Computed values

FePb4S2Te3 (space group I4mm) | DFT-PBEsol | calculated E_gap 0.0 eV
rubidium silver thallium fluoride (Rb₂AgTlF₆) (space group C2/m), under uniaxial strain of +2% in the [100] direction | DFT-r2SCAN | V/N 18 Å³/atom
calcium magnesium vanadium oxide (CaMgV₂O₇) (space group C2) | DFT-r2SCAN (remark: doubtful) | hole effective mass mh* harmonically averaged over directions 4.408 m_0
Rb3TaTe4 (space group I-43m), +3.6% biaxial strain in the (001) plane | DFT-r2SCAN | hole effective mass mh* harmonically averaged over directions 0.924 m_0 | ΔE vs. the undeformed cell 9.235 meV per atom | ⟨σ∥⟩ (tension positive) 0.887 GPa
TaTiSi4 (space group P2/c), +1.5% biaxial strain in the (100) plane, other dimensions held | PET-OMat-S (machine-learned potential) | ΔE vs. the undeformed cell 7.680 meV per atom | ⟨σ∥⟩ (tension positive) 5.480 GPa
indium hydride (InH₃) (space group R3̄c), at 10 GPa | PET-OMat-S (machine-learned potential) | V/N 9 Å³/atom
FeBaSbO₆ (space group P312) | DFT-HSE06 | maximum local spin moment 2.860 μB | median optical transition energy 6.253 eV
Si4CSn3 (space group R3m), at 3 GPa | DFT-r2SCAN | V/N 22 Å³/atom
Sc₃LaAs₄Te₄ (space group Pm) | DFT-PBEsol | V/N 23 Å³/atom
BC8 Si | PET-MAD-S 1.6 (machine-learned potential) | lowest zone-center optical phonon frequency (negative if imaginary) 174.1 cm^-1
Li₉NSe₃ (space group Pm3̄m) | DFT-HSE06 | V/N 14 Å³/atom
zirconium molybdenum selenide (ZrMo₂Se₈) (space group C2/m) | DFT (LDA) (remark: doubtful: it includes the strain energy of another functional's geometry) | formation energy -0.3 eV atom⁻¹
Ta3Co (space group Cmmm), at 8 GPa | PBEsol+SOC | D(E) averaged from about 0.2 eV below to about 0.2 eV above EF 1.094 states/eV per atom | ⟨vF⟩ 2.952 10⁵ m/s
Ti₂KCsO₁₂I₂ (space group C2), +0.8% (001) biaxial strain | DFT-r2SCAN | V/N 17 Å³/atom
CuZr intermetallic (space group Cmcm) | EAM (force field) (remark: doubtful: it relaxed to a cell whose proportions differ from the given one's by over 8%) | V/N 18 Å³/atom
yttrium bismuth carbide (Y₂BiC₂) (space group I4/mmm) | DFT-PBEsol | D(E) averaged from about 0.2 eV below to about 0.2 eV above EF 0.307 states/eV per atom
TlHF₂ (space group R3̄m) | DFT-PBEsol | hole effective mass mh* harmonically averaged over directions 3.142 m_0 | modulus of rigidity (Hill average) 3.28 GPa | Hill-averaged Young's modulus 9.41 GPa | elastic stiffness coefficient c11 28.28 GPa | elastic stiffness coefficient c12 19.86 GPa
Ga₂B₆N₅P₃ (space group P3m1) | DFT-r2SCAN | D_calc 4.002 g/cc | ⟨dNN⟩ 1.718 Å | lattice parameter along the a axis 2.976 Å | c-axis length 19.88 Å | average first-shell bond length around the Ga site 1.887 Å
barium bismuth nitride (Ba₆Bi₃N₂) (space group I4/mmm), under uniaxial strain of -1% in the [110] direction | DFT-PBEsol | V/N 36 Å³/atom
CsIF (space group I4/mmm) | DFT (LDA) | hole effective mass mh* harmonically averaged over directions 1.198 m_0
ZrNi₇ intermetallic (space group P6̄m2) | PBEsol+SOC | D(E) averaged from about 0.2 eV below to about 0.2 eV above EF 1.572 states/eV per atom | maximum local spin moment 0.268 μB | largest orbital moment magnitude on any atom 0.031 μB
copper iron gallium selenide (Cu₂FeGaSe₄) (space group I4̄2m) | PBEsol+DMFT | calculated E_gap 0.0 eV
Cu₆Pb intermetallic (space group R3̄m) | SG4 | formation energy 0.2 eV atom⁻¹
nickel oxide (NiO) (space group I4/mmm), parallel spins | DFT-HSE06 | maximum local spin moment 1.736 μB; vs experiment: NiO (Fm-3m): ordered moment = 2 μB (for Ni, bulk)